δ′-SrSiO3; DD-RSH-CAM; bandgap calculated with the DD-RSH-CAM functional: 8.76 eV
Gd(SH)S (space group P21/m); r2SCAN+rVV10; ΔE_f: -1.6 eV per atom
CuMn2O4 (space group Imma); r2SCAN; net magnetization: 0.4 μB per atom
Sn3WO6 (space group R-3); r2SCAN; shear modulus μ: 27 GPa; modulus of elasticity: 71 GPa
Ca7ZnGe16O40 (space group P1); HSE06; theoretical band gap with SOC: 4.48 eV; volumetric mass density: 4.94 g cm⁻³; formation energy with respect to competing phases: 18 meV/atom
Bi8Ga16WS31 (space group P1, triclinic); r2SCANh; theoretical band gap with SOC: 1.20 eV; volumetric mass density: 4.78 g cm⁻³; formation energy with respect to competing phases: 118 meV/atom
Hf2Pd2Au (space group Cmcm, orthorhombic), (010) slab; LDA; surface energy: 1.8 J m-2
TlAg16Ga7B8Se32 (space group I-4, tetragonal), (101) slab; r2SCAN; surface energy: 0.4 J m-2